Simulation summary

compound & symmetry & measured & theory & remark & E_f [eV per atom] \\
\hline
ZrNF & P-43m & - & TPSS & doubtful: it includes the strain energy of another functional's geometry & -2.44 \\
PtPd3Si4 & Pm & - & PET-OMat-S (machine-learned potential) & - & -0.57 \\
PbHgSe₂ & P3m1 & - & DFT (PBE) & - & -0.30 \\
ordered ZnSe₀.₂₅Te₀.₇₅ & R3m & - & DFT (PBE) & - & -0.51 \\
Rb₂AgTaS₄ & Fddd & - & DFT (PBE) & - & -1.07 \\
NbIrSi & Pnma & - & optB88-vdW & - & -0.78 \\
FeCo2O4 & Imma & - & PBE+U & - & -1.49 \\
L11 NiCu & - & - & DFT-LDA & - & 0.00 \\
CoPdGeSi & Pm & - & DFT-LDA & - & -0.55 \\
Ba2RuTaO6 & P4/mmm & - & DFT (PBEsol) & - & -2.53 \\
ZrSe2 & P42/nmc & - & DFT (PBEsol) & - & -1.10 \\
LiFe₂OF₅ & Pc & - & PBE+U & - & -2.59 \\
AlYO₃ & P3m1 & AlYO3 (perovskite, Pnma): formation enthalpy -3.7589 eV/atom (298 K) & r2SCAN meta-GGA & doubtful: it includes the strain energy of another functional's geometry & -3.26 \\
Ti₂CoAl₃ & Pmm2 & - & MACE-MPA-0 (machine-learned potential) & - & -0.39 \\
AuAg₉In₂ & Cmmm & - & PET-MAD-S 1.6 (machine-learned potential) & - & -0.03 \\
LaPb₂TaO₆ & C2/m & - & MACE-MPA-0 (machine-learned potential) & - & -2.48 \\